| Formula | Symmetry | Theory | Remark | Result |
|---|---|---|---|---|
| PrGaTe2 | P21/m | DD-RSH-CAM | 4f levels left out | calculated lowest direct band-to-band transition energy minus band gap in DD-RSH-CAM 0.10 eV |
| Zr2Fe2Ni5 | C2/m | DFT (r2SCAN) | - | total magnetic moment per atom 0.67 μ_B/atom |
| Gd3InO6 | R-3 | r2SCAN+rVV10 | - | total magnetic moment per atom 0.00 μ_B/atom |
| NiAuSb2 | P-3m1 | the Boltzmann equation for a metal (on r2SCAN's electron-phonon coupling, with PBEsol's spin-orbit correction) | - | electronic mean free path ℓ at T = 300 K from r²SCAN, with any spin–orbit coupling correction included 9.4 nm; phonon contribution to the electrical resistivity at 300 K at the r2SCAN level, with any spin-orbit coupling (SOC) correction included 13.77 μΩ-cm; line resistivity at 8 nm linewidth and 300 K (square cross-section, r2SCAN with any spin-orbit coupling correction) 24.4 μΩ-cm; Drude relaxation time at 300 K 10.2 fs; r2SCAN electrical resistivity anisotropy ratio (max/min, including any SOC correction) 1.62; phonon-limited resistivity at 300 K along the most conductive direction (r2SCAN, with any spin-orbit correction) 12.01 μΩ-cm |
| ZrRu3C | Pm-3m | DFT (r2SCAN) | - | mass per unit volume 9.99 g/cc; energy relative to competing phases 30 meV/atom; cohesive energy of the solid 6.81 eV/atom; electronic DOS g(E_F) 0.27 per eV per atom |
| TbTiSi | P4/nmm | DFT (r2SCAN) | 4f moments left out | total magnetic moment per atom 0.07 μ_B/atom |
| double perovskite Ca2ScTaO6 (10-1) surface | - | DFT (r2SCAN) | - | E_surf 1.37 J m⁻² |
| Sc2S | P-3m1 | DFT (r2SCAN) | - | ΔE_f -1.40 eV/atom |
| TlIn5S7 | P21/m | r2SCAN+rVV10 | - | highest principal lattice thermal conductivity (LTC) at 300 K from an r2SCAN phonon BTE calculation 1.40 W/mK |
| bismuth oxysulphide (Bi2O2S) | Pnnm | DFT (r2SCAN) | - | mass per unit volume 8.87 g/cc; energy relative to competing phases -29 meV/atom; cohesive energy of the solid 3.68 eV/atom |
| ZnAl5 | P-3m1 | DFT (r2SCAN) | - | spectral bandwidth of optical hyperbolicity 0.00 eV; C* 1; L* 96; a* (+ red, − green) -1; color coordinate b* 0.0; minimum plasma energy over polarizations 9.75 eV |
| CaAg2 | Imma | linear response in r2SCAN | - | electron-phonon coupling strength from r²SCAN with any correction for spin-orbit interaction 0.19 |